Simulation summary

When rubidium iron oxide (Rb$_3$FeO$_3$) (C2/m) is calculated with r2SCAN+U, the mean atomic volume is 20.2 Å³ per atom.

We ran r2SCANh on Sc7In24AlS48 (R3) and found that its mean atomic volume is 21.8 Å³ per atom.

We ran DFT (PBEsol) on Sr2ThO4 (Pbam) and found that its mean atomic volume is 16.6 Å³ per atom.

When Cu$_4$Ag$_3$ intermetallic (I4/mmm) is calculated with r2SCAN meta-GGA, the mean atomic volume is 14.0 Å³ per atom.